First-principles data

GdLu7O12 in I212121
functional: r2SCAN
n-type DOS effective mass: 0.36 m_0
CB effective density of states at 300 K: 5.5e+18 per cm³
energy separation to the next conduction band of the same spin: 0.64 eV
energy of the opposite-spin conduction band minimum above the CBM: 0.03 eV
hole mass: 3.9 m_0
hole density-of-states effective mass: 3.7 m_0

MoCr5Si2 in P-4m2
functional: r2SCAN
average volume per atom: 12 Å³/atom